DFT results

compound	system	theory	remark	result
α-cristobalite SiO2(101) with 2.4 OSiMe3 and 2.4 OH per nm²	N atom (in a molecule with no bond to the surface; bonded to 2 H and N; accepting an H bond from O) of intact adsorbed N2H4, coverage 0.61 per nm²	r²SCAN on r²SCAN+rVV10 geometries	one of several forms of this termination	ground-state Bader charge of N -0.81 e; Bader charge on core-ionised N, counting the hole's positive charge -0.98 e; change in adsorbate Bader electron population from the ground state to the core-hole state (overestimates electron transfer) 0.16
clean (100) facet of the cubic polymorph of TaN (distorted structure)	N atom (bonded to 2 C and Zr, and to Ta of the surface; N-C 1.47 Å, N-Zr 2.19 Å, N-surface Ta 2.31 Å) of intact adsorbed ZrCp(NMe2)3, areal coverage of 0.65 per square nanometer	r²SCAN on r²SCAN+rVV10 geometries	the thin slab distorts; the surface is metastable, as it has a lower form	ground-state Bader charge of N -1.29 e; Bader charge on core-ionised N, counting the hole's positive charge -1.22 e; change in adsorbate Bader electron population from the ground state to the core-hole state (overestimates electron transfer) 0.71
adsorbate-free Mo(110)	N atom (bonded to 2 C and Zr, and to Mo of the surface; one of 3 alike) of intact adsorbed Zr(NEtMe)4, areal coverage of 0.65 per square nanometer	r²SCAN on r²SCAN+rVV10 geometries	-	ground-state Bader charge of N -1.26 e; Bader charge on core-ionised N, counting the hole's positive charge -1.21 e; change in adsorbate Bader electron population from the ground state to the core-hole state (overestimates electron transfer) 0.62; range (max − min) of N 1s shifts over like atoms in the initial-state approximation 0.15 eV
bare monoclinic HfO2(-111)	N atom (bonded to 2 C and Si) of intact adsorbed SiH(NMe2)3, coverage 0.76 per nm²	r²SCAN on r²SCAN+rVV10 geometries	-	ground-state Bader charge of N -1.51 e; Bader charge on core-ionised N, counting the hole's positive charge -1.31 e; change in adsorbate Bader electron population from the ground state to the core-hole state (overestimates electron transfer) 0.17